Calculated properties

r²SCAN run on RuMnTaTi (F-43m) finished: Ti 3d contribution to N(E_F) in states per eV per Ti atom = 0.23, Ta 5d contribution to N(E_F) in states per eV per Ta atom = 0.15, Mn 3d contribution to N(E_F) in states per eV per Mn atom = 0.25, Ru 4d contribution to N(E_F) in states per eV per Ru atom = 0.089
r²SCAN run on ZrRh4Zn3 (P4/mmm) finished: Zr 4d contribution to N(E_F) in states per eV per Zr atom = 0.27, Rh 4d contribution to N(E_F) in states per eV per Rh atom = 0.43, Zn 3d contribution to N(E_F) in states per eV per Zn atom = 0.011
r²SCAN run on Sr2Zn6Ge3 (P-62m) finished: Sr 4d contribution to N(E_F) in states per eV per Sr atom = 0.39, Zn 3d contribution to N(E_F) in states per eV per Zn atom = 0.006, Ge 4s contribution to N(E_F) in states per eV per Ge atom = 0.007, Ge 4p contribution to N(E_F) in states per eV per Ge atom = 0.16
r²SCAN run on MnWNb₂ (Fm-3m) finished: Nb 4d contribution to N(E_F) in states per eV per Nb atom = 0.51, W 5d contribution to N(E_F) in states per eV per W atom = 0.36, Mn 3d contribution to N(E_F) in states per eV per Mn atom = 0.70
r²SCAN+rVV10 run on CoTaTe5 (Cmcm) finished: Co 3d contribution to N(E_F) in states per eV per Co atom = 0.55, Ta 5d contribution to N(E_F) in states per eV per Ta atom = 0.39, Te 5s contribution to N(E_F) in states per eV per Te atom = 0.009, Te 5p contribution to N(E_F) in states per eV per Te atom = 0.34
r²SCAN run on InAu₃Mg₅ (P6₃/mcm) finished: Au 5d contribution to N(E_F) in states per eV per Au atom = 0.033, In 5s contribution to N(E_F) in states per eV per In atom = 0.089, In 5p contribution to N(E_F) in states per eV per In atom = 0.26
r²SCAN run on Ga₃Ta₂ (C2/m) finished: Ta 5d contribution to N(E_F) in states per eV per Ta atom = 0.60, Ga 4s contribution to N(E_F) in states per eV per Ga atom = 0.034, Ga 4p contribution to N(E_F) in states per eV per Ga atom = 0.18
r²SCAN run on Ga₃PdSc₃Si₂ (P-62m) finished: Sc 3d contribution to N(E_F) in states per eV per Sc atom = 0.66, Pd 4d contribution to N(E_F) in states per eV per Pd atom = 0.27, Ga 4s contribution to N(E_F) in states per eV per Ga atom = 0.066, Ga 4p contribution to N(E_F) in states per eV per Ga atom = 0.21, Si 3p contribution to N(E_F) in states per eV per Si atom = 0.15
r²SCAN run on HfTiCuZn (F-43m) finished: Hf 5d contribution to N(E_F) in states per eV per Hf atom = 0.85, Ti 3d contribution to N(E_F) in states per eV per Ti atom = 1.16, Cu 3d contribution to N(E_F) in states per eV per Cu atom = 0.14, Zn 3d contribution to N(E_F) in states per eV per Zn atom = 0.014
r²SCAN run on Pd8AgAs2 (C2/m) finished: Pd 4d contribution to N(E_F) in states per eV per Pd atom = 0.31, Ag 4d contribution to N(E_F) in states per eV per Ag atom = 0.090, As 4s contribution to N(E_F) in states per eV per As atom = 0.076, As 4p contribution to N(E_F) in states per eV per As atom = 0.47
r²SCAN run on Ga₂AuPd (P2₁/m) finished: Pd 4d contribution to N(E_F) in states per eV per Pd atom = 0.20, Au 5d contribution to N(E_F) in states per eV per Au atom = 0.084, Ga 4s contribution to N(E_F) in states per eV per Ga atom = 0.089, Ga 4p contribution to N(E_F) in states per eV per Ga atom = 0.26
r²SCAN run on HfZr2TiN (P4/mmm) finished: Hf 5d contribution to N(E_F) in states per eV per Hf atom = 1.62, Zr 4d contribution to N(E_F) in states per eV per Zr atom = 0.92, Ti 3d contribution to N(E_F) in states per eV per Ti atom = 0.86, N 2p contribution to N(E_F) in states per eV per N atom = 0.045
r²SCAN run on ordered TiNiCuIn₀.₅Al₀.₅ (P-4m2) finished: Ti 3d contribution to N(E_F) in states per eV per Ti atom = 0.97, Ni 3d contribution to N(E_F) in states per eV per Ni atom = 0.42, Cu 3d contribution to N(E_F) in states per eV per Cu atom = 0.15, In 5s contribution to N(E_F) in states per eV per In atom = 0.011, In 5p contribution to N(E_F) in states per eV per In atom = 0.17, Al 3p contribution to N(E_F) in states per eV per Al atom = 0.28
r²SCAN run on Mg₂YAs₂ (P-3m1) finished: Y 4d contribution to N(E_F) in states per eV per Y atom = 1.02, As 4s contribution to N(E_F) in states per eV per As atom = 0.010, As 4p contribution to N(E_F) in states per eV per As atom = 0.071
r²SCAN run on AlPtRuSc (Pmmm) finished: Sc 3d contribution to N(E_F) in states per eV per Sc atom = 0.23, Ru 4d contribution to N(E_F) in states per eV per Ru atom = 0.15, Pt 5d contribution to N(E_F) in states per eV per Pt atom = 0.068, Al 3p contribution to N(E_F) in states per eV per Al atom = 0.12
r²SCAN run on MnPd8Sn2 (Immm) finished: Mn 3d contribution to N(E_F) in states per eV per Mn atom = 0.17, Pd 4d contribution to N(E_F) in states per eV per Pd atom = 0.22, Sn 5s contribution to N(E_F) in states per eV per Sn atom = 0.093, Sn 5p contribution to N(E_F) in states per eV per Sn atom = 0.36
r²SCAN run on MgTaRhIr (I-4m2) finished: Ta 5d contribution to N(E_F) in states per eV per Ta atom = 0.38, Rh 4d contribution to N(E_F) in states per eV per Rh atom = 0.27, Ir 5d contribution to N(E_F) in states per eV per Ir atom = 0.19
r²SCAN run on InPd₈Ba₃ (R3m) finished: Ba 5d contribution to N(E_F) in states per eV per Ba atom = 0.12, Pd 4d contribution to N(E_F) in states per eV per Pd atom = 0.48, In 5s contribution to N(E_F) in states per eV per In atom = 0.057, In 5p contribution to N(E_F) in states per eV per In atom = 0.083
r²SCAN run on HgAu₂Rb₈O (P-1) finished: Au 5d contribution to N(E_F) in states per eV per Au atom = 0.010, Hg 5d contribution to N(E_F) in states per eV per Hg atom = 0.001, O 2p contribution to N(E_F) in states per eV per O atom = 0.079
r²SCAN run on Al₂CuRh₄Fe (P4/mmm) finished: Fe 3d contribution to N(E_F) in states per eV per Fe atom = 0.31, Rh 4d contribution to N(E_F) in states per eV per Rh atom = 0.48, Cu 3d contribution to N(E_F) in states per eV per Cu atom = 0.36, Al 3p contribution to N(E_F) in states per eV per Al atom = 0.12
r²SCAN run on ordered BaMg₁.₅Cd₀.₅ (P6₃/mmc) finished: Ba 5d contribution to N(E_F) in states per eV per Ba atom = 1.28, Cd 4d contribution to N(E_F) in states per eV per Cd atom = 0.007
r²SCAN run on Y2Co2Zn (P4/mbm) finished: Y 4d contribution to N(E_F) in states per eV per Y atom = 0.66, Co 3d contribution to N(E_F) in states per eV per Co atom = 1.06, Zn 3d contribution to N(E_F) in states per eV per Zn atom = 0.011
r²SCAN run on Bi₃Au₁₁ (Immm) finished: Au 5d contribution to N(E_F) in states per eV per Au atom = 0.072, Bi 6s contribution to N(E_F) in states per eV per Bi atom = 0.012, Bi 6p contribution to N(E_F) in states per eV per Bi atom = 0.46
r²SCAN run on pyrochlore Ir₂La₂O₇ finished: La 5d contribution to N(E_F) in states per eV per La atom = 0.050, La 4f contribution to N(E_F) in states per eV per La atom = 0.015, Ir 5d contribution to N(E_F) in states per eV per Ir atom = 1.26, O 2p contribution to N(E_F) in states per eV per O atom = 0.21